Calculated properties

Formula & System & Functional & Remark & Common logarithm of an upper bound on the high-pressure-limit rate constant in s⁻¹ at 200 °C & Common logarithm of an upper bound on the high-pressure-limit rate constant in s⁻¹ at 300 °C & Common logarithm of an upper bound on the high-pressure-limit rate constant in s⁻¹ at 400 °C \\
\hline
the gas-phase reaction SiH3(OSiMe3) → SiH3 + OSiMe3 & - & a collision-limit estimate on r²SCAN-D4//PBE0-D3(BJ) & not checked against measurements & -36.9 & -27.2 & -20.3 \\
gas-phase reaction SiF3(NMe2) → SiF3 + NMe2 & - & a collision-limit estimate on ωB97M-V//PBE0-D3(BJ) & not checked against measurements & -29.9 & -21.3 & -15.3 \\
gas-phase reaction Ni(CO)3(N2) → Ni(CO)2(N2) + CO & - & a collision-limit estimate on ωB97M(2)//PBE0-D3(BJ) & not checked against measurements & 1.8 & 4.7 & 6.6 \\
gas-phase reaction In(triaz)3 → In(triaz)2 + triaz & triaz: 1,3-diisopropyltriazenido & a collision-limit estimate on PBE0-D3(BJ) & not checked against measurements & -11.7 & -5.6 & -1.2 \\
gas-phase reaction AsH → As + H & - & a collision-limit estimate on CCSD(T)//PBE0-D3(BJ) & not checked against measurements & -14.4 & -9.3 & -5.7 \\
gas-phase reaction GeMe2Cl2 → GeMeCl2 + Me & - & a collision-limit estimate on ωB97M(2)//PBE0-D3(BJ) & not checked against measurements & -18.7 & -12.2 & -7.6 \\
gas-phase reaction ZnMe(dmp) → ZnMe + dmp & dmp: 3-dimethylaminopropyl & a collision-limit estimate on r²SCAN-D4//PBE0-D3(BJ) & not checked against measurements & -13.8 & -8.0 & -3.9 \\
gas-phase reaction AlH2Me → AlH2 + Me & - & a collision-limit estimate on CCSD(T)//PBE0-D3(BJ) & not checked against measurements & -19.9 & -13.3 & -8.7 \\
gas-phase reaction MoO2I2 → MoOI2 + O & - & a collision-limit estimate on ωB97M-V//PBE0-D3(BJ) & not checked against measurements; unsure, as CCSD(T) disagrees & -42.9 & -32.3 & -24.8 \\
gas-phase reaction Hf(NMe2)3(NC4H8) → Hf(NMe2)3 + NC4H8 & NC4H8: pyrrolidino & a collision-limit estimate on ωB97M-V//PBE0-D3(BJ) & not checked against measurements & -23.8 & -16.2 & -10.9 \\
gas-phase reaction La(acac)3 → La(acac)2 + acac & acac: acetylacetonato & a collision-limit estimate on ωB97M(2)//PBE0-D3(BJ) & not checked against measurements & -35.4 & -25.6 & -18.7 \\
gas-phase reaction VCl3(NCO) → VCl3 + NCO & - & a collision-limit estimate on PBE0-D3(BJ) & not checked against measurements & -15.8 & -9.8 & -5.7 \\